Simulation summary

At the r2SCAN level, Ga$_2$FeTa$_3$Hf$_3$ [P$\bar{6}$2m, #189] shows a states at the Fermi level per eV per atom of its element (Hf 5d) of 0.67, a states at the Fermi level per eV per atom of its element (Ta 5d) of 0.71, a states at the Fermi level per eV per atom of its element (Fe 3d) of 0.62, a states at the Fermi level per eV per atom of its element (Ga 4s) of 0.009 and a states at the Fermi level per eV per atom of its element (Ga 4p) of 0.19.

At the r2SCAN+rVV10 shifted to the HSE06 gap level, Y$_2$PbBr$_2$ [R$\bar{3}$m, #166] shows a refractive index at long wavelengths of 3.48, an electronic permittivity of 12.1, a refractive index at 589 nm of 2.35, a birefringence at long wavelengths of 0.924, a birefringence at 589 nm of 2.005 and an onset of direct absorption at 1 per μm of 0.97 eV.

At the r2SCAN level, Fe4Pd5Ag [P4/mmm] shows a states at the Fermi level per eV per atom of its element (Fe 3d) of 0.94, a states at the Fermi level per eV per atom of its element (Pd 4d) of 0.25 and a states at the Fermi level per eV per atom of its element (Ag 4d) of 0.076.

At the HSE06 level, RhCeAsO [P4/nmm, #129] shows a calculated band gap of 0.00 eV.

At the r2SCAN level, NiTi$_2$As [P2$_1$/m, #11] shows an interband ε2 (0.5 eV) of 64, an interband ε2 (0.75 eV) of 52, an interband ε2 (1 eV) of 28, an interband ε2 (1.25 eV) of 20, an interband ε2 (1.5 eV) of 22 and an interband ε2 (2 eV) of 20.

According to HSE06, Tl2PdI2Br4 [C2/m] has a calculated least direct gap of 1.22 eV, a calculated band gap with spin-orbit coupling of 0.53 eV and a calculated least direct gap with spin-orbit coupling of 0.98 eV.

At the r2SCAN level, BaPtS3 [P63/mmc] shows a volume of 23.8 Å³/atom.

According to r2SCAN, Ag$_5$IO$_6$ [R$\bar{3}$c, #167] has an electron effective mass of 0.53 m_e.

At the r2SCAN level, SnRh$_4$As$_3$ [Imm2, #44] shows a unscreened plasma energy of free electrons of 3.16 eV, a least unscreened plasma energy over polarisations of 2.90 eV, a lowest plasmon of 20.14 eV, a sunlight absorbed by an opaque piece of 47 %, a daylight through a 10 nm film of 24 % and a width of hyperbolic range of 0.00 eV.

According to r2SCAN, FeNb$_4$Si [P4/mcc, #124] has an elastic constant (C11) of 305 GPa, an elastic constant (C12) of 126 GPa, an elastic constant (C13) of 121 GPa, an elastic constant (C33) of 338 GPa, an elastic constant (C44) of 96.8 GPa and an elastic constant (C66) of 106 GPa.

According to r2SCAN, Al$_{11}$La$_3$ [Immm, #71] has a shear modulus of 52.1 GPa, a Young's modulus of 126 GPa, a Poisson ratio of 0.21, a density of 4.03 g/cm³, a hydrostatic bulk modulus of 73.6 GPa and a universal anisotropy index of 0.20.

At the r2SCAN level, RuZnSbO$_6$ [P4$_2$nm, #102] shows a mean spins with what they induce (Ru) of 3 μB.